DFT results

SrCu3Ge2 [C2/m, #12], (110) surface plane, slab thickness = 3.9 Å / HSE06 / calculated band gap 0.00 eV
BaCeN2 [P6_3/mmc, #194], (11-20) surface plane, slab thickness = 7.3 Å / HSE06 / calculated band gap 1.30 eV
Y3ZnGa3Ge2 [P-62m, #189], (10-10) surface plane, slab thickness = 6.1 Å / LDA / calculated band gap 0.00 eV
Eu5Pd2 [C2/c], (001) surface, 3.8 Å film / PBEsol / calculated band gap 0.00 eV